When the (10-14) facet of Ra-Au-Bi compound RaAuBi (P63/mmc, #194) is calculated with r2SCAN+rVV10, the work function is 3.39 eV. We ran r2SCAN+rVV10 on magnesium iodide (P-3m1, #164) and found that its volume is 40.8 Å³ per atom. We ran r2SCAN+rVV10 on AlSrH4I (P4/n, #85) and found that its net magnetic moment is 0.00 μB per atom. When NiZr2S4 (Pm) is calculated with DFT (r2SCAN), the net magnetic moment is 0.00 μB per atom. We ran DFT (r2SCAN) on Nb7B4C4 (Immm, #71) and found that its formation energy is -0.76 eV per atom. We ran DFT (r2SCAN) on the calcium actinium silicide CaAcSi (P63/mmc, #194) and found that its density is 5.52 g/cm³, its energy above competing phases is 195 meV/atom, its cohesive energy is 3.81 eV/atom and its states at Fermi level is 0.63 per eV per atom. We ran DFT (r2SCAN) on the lithium magnesium aluminum oxide LiMg2AlO4 (Cmmm, #65) and found that its formation energy is -2.96 eV per atom. When a crystal of germanium grown at 900 °C with gallium impurities at a density of 10^20.05 cm⁻³ is calculated with VASP (PBEsol with hybrid band edges) (remark: in holes, at the solubility limit), the log10 of the doping limit per cm³ is 20.67.